First-principles data

r2SCAN meta-GGA gives Sn7Ti6O26 (No. 4) a net magnetic moment of 0.0 μB per atom. r²SCAN+rVV10 gives W8Al7CoY8O48 (No. 1) a net magnetic moment of 0.0 μB per atom.